According to r2SCAN, the (100) surface plane of TiCeGe (P4/nmm) (t_film = 4.0 Å) (remark: doubtful: the cell isn't fully relaxed) has a work function of 2.81 eV.
At the HSE06 level, the (010) surface plane of Pt₃FeV₂ (Cmmm) (t_film = 5.7 Å) (remark: not the ground state; doubtful) shows a work function of 4.45 eV.
According to rVV10, the (100) surface of Cu2GeSeTe2 (Imm2) (8.5 Å film) has a work function of 5.01 eV.
At the HSEsol level, a slab cut parallel to the (001) plane of Mo₂Nb₂Zr (≈9-Å-thick layer with the outermost Mo substituted by Cr, indices in the ordered crystal's lattice basis) (remark: doubtful) shows a work function of 4.11 eV.
According to HSEsol, the (110) surface of ScAu (Pm-3m) (9.5 Å film) has a work function of 3.87 eV.
At the HSE06 level, a slab cut parallel to the (100) plane of MoV₃ (roughly 9 Å in thickness, a {100} face of the cubic parent, outermost vanadium substituted with tantalum) shows a work function of 4.35 eV.
At the HSE06 level, the (0001) surface of IrAl3 (P63/mmc) (11.6 Å film) shows a work function of 3.60 eV.
At the HSE06 level, the (100) surface plane of Rh₂CaGeP (I4mm) (t_film = 4.0 Å) shows a work function of 4.13 eV.